Simulation summary

## V_O + H near the interface of a-Al₂O₃ on a-In₃GaZn₂O₈, in the amorphous Al₂O₃, 0.4 Å away from interface 1
HISS results
remark: one site in one model; one charge is only metastable; the passivant doesn't stay bonded at the defect; includes a wider rearrangement of the stack; its depth differs with its charge; the same calculation in HSE06 missed its lab check
defect level (+3/+1) above EV of a-In₃GaZn₂O₈: 3.66 eV

## an O vacancy with 2 Al in place of 2 Hf beside it near the interface of amorphous HfO2 on amorphous In3GaZn2O8, 0.1 Å into the amorphous HfO2 from interface 1
HISS results
remark: one site in one model; a nearby site is lower; a lower state of another sort isn't counted; includes a wider rearrangement of the stack; the same calculation in HSE06 missed its lab check
defect level (+2/0) above EV of a-In₃GaZn₂O₈: 1.26 eV